Calculated properties

## ScHfN2 in I41/amd, (001) surface
DFT-r2SCAN results
work function φ: 1.96 eV

## Ag₃Au₆Zn in P2₁/m
DFT-r2SCAN results
bulk modulus K: 131 GPa

## DyPdSb in P6₃mc
DFT-r2SCAN results
formation energy per atom: -1.20 eV/atom

## Pb₃Zr₂TiO₁₂ in P2/c
DD-RSH-CAM with spin-orbit coupling results
computed electronic band gap: 2.45 eV

## CuSe in P3̄m1
DFT-r2SCAN results
net spin moment: 0.00 Bohr magnetons per atom

## LiB₂₄N₂₄ in P2/m
r2SCAN+D4 results
density: 2.33 g/cm³
formation energy ΔEcp relative to the most competing phases: 40 meV per atom
DOS at the Fermi level: 0.07 per eV per atom

## Ba₉Pd₆O₂ in P6̄2m
DFT-r2SCAN results
shear modulus G: 10 GPa
Young's modulus of elasticity: 28 GPa

## Cr8Mn4Si23 in C2
DFT-r2SCAN results
computed electronic band gap: 0.38 eV